Computed values

Calculations on Ti_2 cluster on an h-BN monolayer (most favorable adsorption geometry found, cluster unreacted with the surface) with rev-vdW-DF2 (remark: the same calculation in r2SCAN+rVV10 missed its lab check) yield an energy per atom to break the cluster up completely into isolated adatoms on the surface of 1.18 eV, a ΔE for detaching one adatom to infinite separation on the surface of 2.36 eV, an E_form per atom (vs. bulk metal) of 3.28 eV and an E_bind per atom, free-atom reference (positive = stable) of 2.11 eV.

Calculations on the reaction O-H* + Ru(EtCp)2 → O-Ru(EtCp)* + EtCpH (Ru(EtCp)2 = bis(ethylcyclopentadienyl)ruthenium) at a full inhibitor layer of (dimethylamino)trimethylsilane (bound by SiMe3(NMe2) + H* → SiC3H9* + C2H7N; 2.5 per nm²), less one molecule per cell, on α-cristobalite SiO₂(101) surface with a single-silanol density of 4.9 nm⁻² (1.63 nm² surface unit cell, gas-phase pressure of 10 Pa) with transition-state theory on HSE06-D3(BJ)//r²SCAN+rVV10 (remark: not checked against measurements; from a constrained structure, not a true saddle; with estimated vibrations) yield an Arrhenius activation energy of the surface reaction starting from the adsorbed state at 250 °C of 2.69 eV, a log10 of the rate constant from the adsorbed state in s⁻¹ at 250 °C of -14.8, a log10 of the backward rate constant (s⁻¹) at 250 °C of 4.1 and a log10 of the reaction probability per surface collision at 250 °C of -25.6.